1. rutile GeO2 (space group P42/mnm): DFT-PBEsol me* 0.23 mₑ